DFT results

Q: What does r2SCAN+rVV10 give for the vanadium-on-zirconium defect in a suspended monolayer of 1T-ZrS2 (remark: one charge is never the lowest in HSE06 (negative U); such values missed their lab check)?
A: The double donor level (1+/2+) above Ev is -0.49 eV, the double donor level (1+/2+) below Ec is 2.03 eV, the charge-state transition energy E(+2/+1) on the absolute vacuum scale is -7.29 eV, the donor level (0/1+) above Ev is 0.20 eV, the donor level (0/1+) below Ec is 1.34 eV and the charge-state transition energy E(+1/0) on the absolute vacuum scale is -6.60 eV.